First-principles data

At the SevenNet-0 (machine-learned potential) level, cubic CoIn [Pm3̄m] shows an isotropic shear modulus μ (Hill approximation) of 23.76 GPa, an E_Hill of 67.43 GPa, a c11 of 151.6 GPa, a c12 of 132.7 GPa, a c44 of 43.24 GPa and a ν (Hill average) of 0.419.

At the vdW-DF3-opt1 level, Cs2AgAuSe2 [P-6m2] shows an isotropic shear modulus μ (Hill approximation) of 16.57 GPa, an E_Hill of 42.92 GPa, a c11 of 74.29 GPa, a c12 of 42.89 GPa, a c13 of 15.61 GPa and a c33 of 42.72 GPa.

According to PET-OMat-S+D3(BJ) (machine-learned potential), monoclinic Rb₂AuCuTe₂ [C2/m] has an isotropic shear modulus μ (Hill approximation) of 4.18 GPa, an E_Hill of 11.45 GPa, a ν (Hill average) of 0.369, a polycrystalline longitudinal sound velocity of 1.991 km s⁻¹, a transverse sound velocity vt of the polycrystalline aggregate of 0.906 km s⁻¹ and a Debye temperature from elastic constants of 90.99 K.

According to SevenNet-l3i5 (machine-learned potential), hexagonal Zr₄N₂SbS [P6̄m2] (remark: doubtful: it relaxed to a cell whose proportions differ from the given one's by over 8%) has an isotropic shear modulus μ (Hill approximation) of 54.22 GPa, an E_Hill of 146.7 GPa, a c11 of 226.1 GPa, a c12 of 118.4 GPa, a c13 of 141.5 GPa and a c33 of 245.6 GPa.

At the SevenNet-l3i5 (machine-learned potential) level, PInO3 [Pnma] shows an isotropic shear modulus μ (Hill approximation) of 41.68 GPa, an E_Hill of 106.5 GPa, a ν (Hill average) of 0.278, a polycrystalline longitudinal sound velocity of 5.074 km s⁻¹, a transverse sound velocity vt of the polycrystalline aggregate of 2.814 km s⁻¹ and a Debye temperature from elastic constants of 405.1 K.

According to PET-MAD-S 1.6 (machine-learned potential), orthorhombic Zr₂Al₃ [Cmcm] has an isotropic shear modulus μ (Hill approximation) of 66.62 GPa, an E_Hill of 165.0 GPa, a ν (Hill average) of 0.238, a polycrystalline longitudinal sound velocity of 6.432 km s⁻¹, a transverse sound velocity vt of the polycrystalline aggregate of 3.771 km s⁻¹ and a Debye temperature from elastic constants of 469.2 K.

According to PET-OMat-S (machine-learned potential), trigonal ScAlSi₂ [P3̄m1] has an isotropic shear modulus μ (Hill approximation) of 32.80 GPa, an E_Hill of 87.00 GPa, a c11 of 134.0 GPa, a c12 of 82.12 GPa, a c13 of 51.99 GPa and a c33 of 119.2 GPa.

At the SevenNet-l3i5 (machine-learned potential) level, monoclinic Sr₂SnS₃ [C2/c] shows an isotropic shear modulus μ (Hill approximation) of 24.83 GPa, an E_Hill of 63.79 GPa, a highest Γ-point phonon frequency of the simulation cell of 230.7 1/cm, an E − E(Immm ordering) of -0.312 meV per atom, a ν (Hill average) of 0.285 and a polycrystalline longitudinal sound velocity of 4.566 km s⁻¹.

At the PET-MAD-S 1.6 (machine-learned potential) level, tetragonal Zr₂GeAs₃ [P4̄m2] shows an isotropic shear modulus μ (Hill approximation) of 52.35 GPa, an E_Hill of 133.0 GPa, a c11 of 159.3 GPa, a c12 of 69.62 GPa, a c13 of 54.24 GPa and a c33 of 194.0 GPa.

At the MACE-MPA-0 (machine-learned potential) level, Nb4WCr3N4 [Amm2] shows an isotropic shear modulus μ (Hill approximation) of 122.5 GPa, an E_Hill of 322.8 GPa, a ν (Hill average) of 0.318, a polycrystalline longitudinal sound velocity of 7.074 km s⁻¹, a transverse sound velocity vt of the polycrystalline aggregate of 3.655 km s⁻¹ and a Debye temperature from elastic constants of 538.4 K.

At the MACE-MPA-0 (machine-learned potential) level, orthorhombic PbCuPt₂O₆ [Cmmm] shows an isotropic shear modulus μ (Hill approximation) of 38.41 GPa, an E_Hill of 105.4 GPa, a ν (Hill average) of 0.372, a polycrystalline longitudinal sound velocity of 4.361 km s⁻¹, a transverse sound velocity vt of the polycrystalline aggregate of 1.968 km s⁻¹ and a Debye temperature from elastic constants of 283.4 K.

At the PET-MAD-S 1.6 (machine-learned potential) level, orthorhombic La₄RhAg₃ [Pmm2] shows an isotropic shear modulus μ (Hill approximation) of 13.42 GPa, an E_Hill of 36.98 GPa, a ν (Hill average) of 0.377, a polycrystalline longitudinal sound velocity of 3.022 km s⁻¹, a transverse sound velocity vt of the polycrystalline aggregate of 1.341 km s⁻¹ and a Debye temperature from elastic constants of 149.6 K.

At the MACE-MPA-0 (machine-learned potential) level, monoclinic In₃Ga₂Sb₂As₃ [Cm] shows an isotropic shear modulus μ (Hill approximation) of 21.77 GPa, an E_Hill of 56.65 GPa, a ν (Hill average) of 0.301, an empirically estimated Vickers hardness of 3.288 GPa, a polycrystalline longitudinal sound velocity of 3.786 km s⁻¹ and a transverse sound velocity vt of the polycrystalline aggregate of 2.021 km s⁻¹.

At the PET-OMAD-S (machine-learned potential) level, tetragonal LuYAl₆ [P4/mmm] shows an isotropic shear modulus μ (Hill approximation) of 56.55 GPa, an E_Hill of 133.9 GPa, a c11 of 136.9 GPa, a c12 of 35.41 GPa, a c13 of 38.61 GPa and a c33 of 135.6 GPa.

According to PBEsol, Ba2ZrO4 [I4/mmm] (on the lattice of Ba2AlO4) has an isotropic shear modulus μ (Hill approximation) of 65.21 GPa, an E_Hill of 178.5 GPa, a c11 of 463.4 GPa, a c12 of 138.7 GPa and a c13 of 129.3 GPa.

According to EAM (force field), Mg2ZrCu [P4/mmm] has an isotropic shear modulus μ (Hill approximation) of 31.59 GPa, an E_Hill of 85.55 GPa, a ΔE (vs. I4/mmm phase) of 124.3 meV per atom, a ν (Hill average) of 0.354, a polycrystalline longitudinal sound velocity of 5.635 km s⁻¹ and a transverse sound velocity vt of the polycrystalline aggregate of 2.680 km s⁻¹.